Computed values

Q: What does HSE06 on r²SCAN geometries give for a Zn atom (bonded to 4 O; 2.74 Å from the defect) at interstitial H (charge +1; as a hydroxyl; nearest metals In at 2.6 Å, Zn at 2.7 Å, Zn at 2.7 Å, Zn at 2.7 Å and Ga at 3.3 Å) in reduced-density amorphous InGaZnO4 (ρ = 5.24 g cm⁻³) (remark: such values missed their lab check; a learned potential made the glass)?
A: The quadrupole coupling C_Q of ⁶⁷Zn is 30.7 MHz.

Task: estimate the HSE06 on r²SCAN geometries result for a Zn atom (bonded to 4 O; 3.42 Å from the defect) at interstitial H (charge -1; as a hydroxyl; nearest metals Zn at 2.3 Å, Zn at 2.4 Å, Zn at 2.5 Å, Zn at 2.7 Å and Zn at 2.9 Å) in In-Zn-O in the amorphous phase (In:Zn at. ratio 1:3) (remark: such values missed their lab check; a learned potential made the glass; it may ionize in a larger cell; metals trap two of the electrons, and in HSE06 such forms are almost never as stable as charge +1; includes a lasting rearrangement of the glass).
Answer: quadrupole coupling C_Q of ⁶⁷Zn 35.6 MHz

Q: What does DFT (r2SCAN) give for a Zn atom (bonded to 4 O; 3.52 Å from the defect) at an O vacancy holding two H (charge +2; as one H on metal and a hydroxyl; the missing O was bonded to 1 In, 1 Ga and 2 Zn; nearest metals In at 1.8 Å, Zn at 2.0 Å, Zn at 2.2 Å, Ga at 2.4 Å and Zn at 3.6 Å) in amorphous In-Ga-Zn oxide (In:Ga:Zn = 2:1:1) (remark: such values missed their lab check; a learned potential made the glass)?
A: The quadrupole coupling C_Q of ⁶⁷Zn is 24.2 MHz and the field-gradient asymmetry η is 0.79.

Q: What does LAK on r²SCAN geometries give for a Zn atom (bonded to 4 O; 3.73 Å from the defect) at an O vacancy holding one H (charge -1; as H on metal; the missing O was bonded to 3 In and 1 Ga; nearest metals Ga at 1.6 Å, In at 2.2 Å, In at 2.4 Å, In at 2.5 Å and Ga at 3.4 Å) in amorphous In-Ga-Zn oxide (In:Ga:Zn = 2:1:2) (remark: such values missed their lab check; a learned potential made the glass; the structure isn't a minimum in HSE06; it may ionize in a larger cell; metals trap two of the electrons, and in HSE06 such forms are almost never as stable as charge +1)?
A: The quadrupole coupling C_Q of ⁶⁷Zn is 18.7 MHz.

Q: What does DFT (r2SCAN) give for a Zn atom (bonded to 5 O at 1.93 to 2.16 Å) in In-Ga-Zn oxide (amorphous, 1:3:2 metal atomic ratio) (defect-free, melt-quenched sample 2) (remark: such values missed their lab check; a learned potential made the glass)?
A: The quadrupole coupling C_Q of ⁶⁷Zn is 8.7 MHz and the field-gradient asymmetry η is 0.49.

Task: estimate the LAK on r²SCAN geometries result for a Zn atom (bonded to 4 O at 1.97 to 2.02 Å) in In-Ga-Zn oxide (amorphous, 2:1:3 metal atomic ratio) (defect-free, melt-quenched sample 1) (remark: such values missed their lab check; a learned potential made the glass).
Answer: quadrupole coupling C_Q of ⁶⁷Zn 21.6 MHz

Task: estimate the LAK on r²SCAN geometries result for a Zn atom (bonded to 4 O at 1.92 to 2.05 Å) in Ga-Zn-O in the amorphous phase (Ga:Zn at. ratio 5:1) (defect-free, melt-quenched sample 2) (remark: such values missed their lab check; a learned potential made the glass).
Answer: quadrupole coupling C_Q of ⁶⁷Zn 45.0 MHz

Task: estimate the LAK on r²SCAN geometries result for a Zn atom (bonded to 3 O; 2.83 Å from the defect) at interstitial H (charge -1; as H on metal; nearest metals Zn at 1.6 Å, In at 1.9 Å, Zn at 2.7 Å, Zn at 2.8 Å and Zn at 2.8 Å) in In-Zn-O in the amorphous phase (In:Zn at. ratio 1:2) (remark: such values missed their lab check; a learned potential made the glass; the structure isn't a minimum in HSE06; usually not the lowest form at this charge).
Answer: quadrupole coupling C_Q of ⁶⁷Zn 48.4 MHz

Q: What does HSE06 on r²SCAN geometries give for a Zn atom (neighbours O at 1.93, 1.96, 2.16 and 2.30 Å; H at 1.65 Å; nearest metal Zn at 2.95 Å; 1.65 Å from the defect) at an O vacancy holding two H (charge +2; as one H on metal and a hydroxyl; the missing O was bonded to 1 In and 3 Zn; nearest metals Zn at 1.8 Å, In at 2.0 Å, Zn at 2.4 Å, Zn at 2.4 Å and In at 3.6 Å) in In-Ga-Zn oxide (amorphous, 5:1:6 metal atomic ratio) (remark: such values missed their lab check; a learned potential made the glass; includes a lasting rearrangement of the glass)?
A: The quadrupole coupling C_Q of ⁶⁷Zn is -21.7 MHz and the field-gradient asymmetry η is 0.30.

Q: What does DFT (r2SCAN) give for a Zn atom (bonded to 4 O at 1.97 to 2.05 Å) in In-Zn-O in the amorphous phase (In:Zn at. ratio 1:1) (defect-free, melt-quenched sample 4) (remark: such values missed their lab check; a learned potential made the glass; the sign means little, as η is near 1)?
A: The quadrupole coupling C_Q of ⁶⁷Zn is 12.8 MHz and the field-gradient asymmetry η is 0.96.

Q: What does HSE06 on r²SCAN geometries give for a Zn atom (bonded to 4 O; 3.81 Å from the defect) at an O vacancy holding one H (charge +1; as H on metal; the missing O was bonded to 4 Zn; nearest metals Zn at 1.8 Å, Zn at 1.9 Å, Zn at 1.9 Å, Zn at 2.7 Å and Ga at 3.8 Å) in Ga-Zn-O in the amorphous phase (Ga:Zn at. ratio 1:5) (remark: such values missed their lab check; a learned potential made the glass)?
A: The quadrupole coupling C_Q of ⁶⁷Zn is -34.9 MHz.

Task: estimate the HSE06 on r²SCAN geometries result for a Zn atom (bonded to 4 O; 3.90 Å from the defect) at an O vacancy (charge 0; the missing O was bonded to 1 In, 1 Ga and 1 Zn; nearest metals Ga at 1.4 Å, Zn at 1.5 Å, In at 2.8 Å, Ga at 3.3 Å and Zn at 3.5 Å) in In-Ga-Zn oxide (amorphous, 1:1:4 metal atomic ratio) (remark: such values missed their lab check; a learned potential made the glass).
Answer: quadrupole coupling C_Q of ⁶⁷Zn -16.2 MHz